First-principles data

DFT-HSE06 gives Cr incorporated on the In site in non-crystalline InGaZnO4 (avg. over sites) (remark: this method missed its lab check; a learned potential made the glass) a vertical charge transition level above the VBM, charge -1 to 0 of 1.95 eV and a vertical defect level below Ec, charge state -1 to 0 of 0.77 eV.
r²SCAN+rVV10 predicts that non-crystalline Si24Zr6.8B3O66.2 (remark: a learned potential made the glass) has a high-frequency dielectric constant ε∞ of 2.53 and a static dielectric constant of 5.74.
DFT-HSE06 predicts that non-crystalline germanium-arsenic-sulfur (30 at.% Ge, 16 at.% As and 54 at.% S) (remark: a learned potential made the glass) has a calculated E_gap (excl. tail states) of 2.487 eV.
r²SCAN+rVV10 gives non-crystalline Si29B7.7O50.6N12.7 (remark: a learned potential made the glass; the cells have voids) a specific heat capacity in the harmonic approximation at 100 K of 0.246 kJ/(kg K), a specific heat capacity in the harmonic approximation at 150 K of 0.398 kJ/(kg K), a specific heat capacity in the harmonic approximation at 200 K of 0.531 kJ/(kg K), a specific heat capacity in the harmonic approximation at 250 K of 0.646 kJ/(kg K), a specific heat capacity in the harmonic approximation at room temperature of 0.744 kJ/(kg K) and a specific heat capacity in the harmonic approximation at 400 K of 0.898 kJ/(kg K).
r²SCAN+rVV10 gives amorphous Ta52Zn19Ti17Ge12 oxide (remark: a learned potential made the glass) a specific heat capacity in the harmonic approximation at 500 K of 0.430 kJ/(kg K) and a specific heat capacity in the harmonic approximation at 600 K of 0.446 kJ/(kg K).
r²SCAN+rVV10 predicts that amorphous C85Si10H5 at 2.803 g/cm³ (remark: a learned potential made the glass) has a specific heat capacity in the harmonic approximation at 500 K of 1.19 kJ/(kg K) and a specific heat capacity in the harmonic approximation at 600 K of 1.35 kJ/(kg K).
r²SCAN+rVV10 gives non-crystalline Zn25.2In10.4Ge5.2Sn2.6O56.5 (remark: a learned potential made the glass) a material density of 5.879 g/cc, a Young's modulus (Y) of 96.252 GPa, a mean cationic coordination number ⟨CN⟩ of 4.665, a mean bond distance of 2.019 angstrom and a formation energy E_f of -1.661 eV atom⁻¹.
r²SCAN+rVV10 predicts that non-crystalline Hf18.9La6.8Y6.8Si3.2O64.4 (remark: a learned potential made the glass) has a high-frequency dielectric constant ε∞ of 4.07 and a static dielectric constant of 20.6.
r²SCAN+rVV10 predicts that non-crystalline In31.7Si6.9O61.4 (remark: a learned potential made the glass) has a mean Born charge of In of 3.24 e, a mean Born charge of O of -2.04 e and a mean Born charge of Si of 3.27 e.
r²SCAN+rVV10 predicts that non-crystalline Si0.58C0.111N0.309:H (19 at.% H, ρ = 2.020 g/cm³) (remark: a learned potential made the glass) has a minimum thermal conductivity at room temperature (Cahill-Pohl model) of 1.2 W/(m K), a κ_min (Cahill-Pohl, high-T limit) of 1.5 W/(m K), a longitudinal sound speed cL of 7.29 km/s and a transverse sound velocity of 4.43 km/s.
r²SCAN+rVV10 gives non-crystalline (Hf0.77Si0.23)O2 (remark: a learned potential made the glass) a material density of 7.714 g/cc, a Young's modulus (Y) of 121.414 GPa, a mean cationic coordination number ⟨CN⟩ of 5.833, a mean bond distance of 2.036 angstrom and a formation energy E_f of -3.526 eV atom⁻¹.
r²SCAN with HSE06's shift predicts that non-crystalline Hf18.8Y17.4O63.8 (remark: a learned potential made the glass) has a calculated Tauc band gap of 5.538 eV and a n at 633 nm of 2.048.
r²SCAN+rVV10 gives non-crystalline Si24.2Ge5.1Al4.8O65.9 (remark: a learned potential made the glass) a minimum thermal conductivity at room temperature (Cahill-Pohl model) of 0.95 W/(m K), a κ_min (Cahill-Pohl, high-T limit) of 1.1 W/(m K), a longitudinal sound speed cL of 5.35 km/s and a transverse sound velocity of 3.13 km/s.
r²SCAN+rVV10 gives amorphous Sb35Ge26Se39 (remark: a learned potential made the glass) a specific heat capacity in the harmonic approximation at 500 K of 0.266 kJ/(kg K) and a specific heat capacity in the harmonic approximation at 600 K of 0.267 kJ/(kg K).
r²SCAN+rVV10 gives non-crystalline Si22.8Zr8Zn3.8O65.4 (remark: a learned potential made the glass) a high-frequency dielectric constant ε∞ of 2.75 and a static dielectric constant of 7.11.
r²SCAN+rVV10 predicts that non-crystalline germanium-silicon-tellurium (32 at.% Ge, 29 at.% Si and 39 at.% Te) (remark: a learned potential made the glass) has a material density of 4.689 g/cc, a Young's modulus (Y) of 40.069 GPa, an average CN of 3.223, a mean bond distance of 2.532 angstrom and a formation energy E_f of 0.095 eV atom⁻¹.